Computed values

With PBEsol on HSE06 geometries, we obtain for tin on the zirconium site in monoclinic ZrO2 (P2_1/c, No. 14) (spin-1/2 center with charge -1 and roughly C1 symmetry) (remark: this charge is never the stable one) a net spin on all the O atoms of 0.50 electrons, a net spin on all the Sn atoms of 0.34 electrons and a net spin on all the Zr atoms of 0.16 electrons.
With DFT-HSE06, we obtain for Tc on Ti's site in tetragonal SrTiO3 (I4/mcm) (charge +2, spin 1/2, about C1 symmetry) (remark: some of the distortion may be the host's own) a net spin on all the O atoms of 0.27 electrons, a net spin on all the Sr atoms of 0.00 electrons, a net spin on all the Tc atoms of 0.71 electrons and a net spin on all the Ti atoms of 0.02 electrons.
With DD-PBE0 on HSE06 geometries, we obtain for technetium on the silicon site in quartz (SiO2) (P3_221, No. 154) (+1 charge state, S = 1, near-C2 symmetry) a net spin on all the O atoms of 0.54 electrons, a net spin on all the Si atoms of 0.02 electrons and a net spin on all the Tc atoms of 1.43 electrons.